Calculated properties

AlC4NSi4 (Pmc21, orthorhombic) | Boltzmann equation in r2SCAN+rVV10 | mean relative phonon linewidth at room temperature (BTE, r2SCAN) 0.15 % | κl,avg (300 K, phonon BTE, r2SCAN) 280.23 W m⁻¹ K⁻¹ | direction-averaged lattice thermal conductivity κL for 20 nm grains at room temperature from dispersion-corrected r2SCAN 26.12 W m⁻¹ K⁻¹
O10Sn3Zn4 (Pmn21, orthorhombic), temperature: 300 | Boltzmann equation in r2SCAN | mean relative phonon linewidth at room temperature (BTE, r2SCAN) 0.89 % | coherence fraction κC/(κP + κC) at room temperature from r2SCAN BTE calculations 3.45 %
dichromium trisulfide (R-3c, rhombohedral), temperature: 300 | Boltzmann equation in r2SCAN | mean relative phonon linewidth at room temperature (BTE, r2SCAN) 0.33 % | coherence fraction κC/(κP + κC) at room temperature from r2SCAN BTE calculations 0.70 %
bismuth nickel oxide (P21/c, monoclinic), temperature: 300 | Boltzmann equation in r2SCAN | mean relative phonon linewidth at room temperature (BTE, r2SCAN) 3.28 % | coherence fraction κC/(κP + κC) at room temperature from r2SCAN BTE calculations 36.84 %
BaS6Sn5 (P21, monoclinic), temperature: 300 | Boltzmann equation in r2SCAN+rVV10 | mean relative phonon linewidth at room temperature (BTE, r2SCAN) 12.05 %
Ga6LiSi (Cmc21, orthorhombic) | Boltzmann equation in r2SCAN+rVV10 | mean relative phonon linewidth at room temperature (BTE, r2SCAN) 8.92 %
GaCr(BO3)2 (R-3), temperature: 300, grain: 20 | Boltzmann equation in r2SCAN | mean relative phonon linewidth at room temperature (BTE, r2SCAN) 0.80 % | coherence fraction κC/(κP + κC) at room temperature from r2SCAN BTE calculations 1.31 %
Cs2NaO9P3 (R3, rhombohedral), temperature: 300 | Boltzmann equation in r2SCAN | mean relative phonon linewidth at room temperature (BTE, r2SCAN) 12.20 %
Pt3Sb4Zr3 (I-43d, cubic) | Boltzmann equation in r2SCAN | mean relative phonon linewidth at room temperature (BTE, r2SCAN) 1.13 %
AgAuGa2Te4 (Pc, monoclinic), temperature: 300 | Boltzmann equation in r2SCAN+rVV10 | mean relative phonon linewidth at room temperature (BTE, r2SCAN) 8.69 %
CuPt3O4 (Pmna), temperature: 300 | Boltzmann equation in r2SCAN+rVV10 | mean relative phonon linewidth at room temperature (BTE, r2SCAN) 0.44 % | coherence fraction κC/(κP + κC) at room temperature from r2SCAN BTE calculations 0.33 %
β-arsenic(III) telluride (R-3m, rhombohedral), temperature: 300 | Boltzmann equation in r2SCAN+rVV10 | mean relative phonon linewidth at room temperature (BTE, r2SCAN) 37.88 %
Al6Mg5O14 (P-1, triclinic), temperature: 300 | Boltzmann equation in r2SCAN | mean relative phonon linewidth at room temperature (BTE, r2SCAN) 0.93 % | coherence fraction κC/(κP + κC) at room temperature from r2SCAN BTE calculations 7.27 %
Se4Tl3V (I-43m, cubic), temperature: 300 | Boltzmann equation in r2SCAN | mean relative phonon linewidth at room temperature (BTE, r2SCAN) 11.80 %
spinel magnesium chromite, temperature: 300 | Boltzmann equation in r2SCAN | mean relative phonon linewidth at room temperature (BTE, r2SCAN) 0.45 % | coherence fraction κC/(κP + κC) at room temperature from r2SCAN BTE calculations 1.40 %
K3LiGeO4 (P21/c), temperature: 300 | Boltzmann equation in r2SCAN | mean relative phonon linewidth at room temperature (BTE, r2SCAN) 5.40 % | coherence fraction κC/(κP + κC) at room temperature from r2SCAN BTE calculations 51.00 %
CuHg2InS4 (I-42m, tetragonal), temperature: 300 | Boltzmann equation in r2SCAN | mean relative phonon linewidth at room temperature (BTE, r2SCAN) 4.00 % | coherence fraction κC/(κP + κC) at room temperature from r2SCAN BTE calculations 8.00 %
ordered Al2Ge0.5Si0.5As2 (P3m1, trigonal) | Boltzmann equation in r2SCAN | mean relative phonon linewidth at room temperature (BTE, r2SCAN) 0.24 % | κl,avg at room temperature (r²SCAN) 71.1 W m⁻¹ K⁻¹
Ag2SiTe3 (Cc, monoclinic), temperature: 300 | Boltzmann equation in r2SCAN | mean relative phonon linewidth at room temperature (BTE, r2SCAN) 8.68 %
VW6O12 (R3), temperature: 300, grain: 50 | Boltzmann equation in r2SCAN | mean relative phonon linewidth at room temperature (BTE, r2SCAN) 0.97 % | coherence fraction κC/(κP + κC) at room temperature from r2SCAN BTE calculations 1.02 %
manganese germanium phosphide chalcopyrite, temperature: 300 | Boltzmann equation in r2SCAN | mean relative phonon linewidth at room temperature (BTE, r2SCAN) 0.79 % | coherence fraction κC/(κP + κC) at room temperature from r2SCAN BTE calculations 1.22 %
Tl2BaSnTe4 (Pnma) | Boltzmann equation in r2SCAN+rVV10 | mean relative phonon linewidth at room temperature (BTE, r2SCAN) 28.39 %
GeMnO4 (Cmmm, orthorhombic), temperature: 300 | Boltzmann equation in r2SCAN | mean relative phonon linewidth at room temperature (BTE, r2SCAN) 0.78 % | coherence fraction κC/(κP + κC) at room temperature from r2SCAN BTE calculations 0.59 %
Fe2Ga3N5 (Imm2, orthorhombic), temperature: 300 | Boltzmann equation in r2SCAN | mean relative phonon linewidth at room temperature (BTE, r2SCAN) 0.31 % | coherence fraction κC/(κP + κC) at room temperature from r2SCAN BTE calculations 0.46 %